compound, space group, system, functional, remark, density of states N(E) averaged over approximately E_F ± 0.2 eV [states/eV per atom]
SnZrS2Se2, "P2/m, no. 10", (100) plane strained biaxially by +3%, PBE+D3(BJ), "doubtful: the average over energy may be far from the value at the Fermi level itself, and can even change the other way", 0.202